When tetragonal Sc2RuAu (space group P4/mmm, #123) is calculated with r2SCAN, the formation energy is -0.73 eV/atom. When trigonal LaRhTeO6 (space group P-31c, #163) is calculated with r2SCAN, the hole mass (in the ab plane) is 6.0 m_e and the hole mass (along c) is 17 m_e.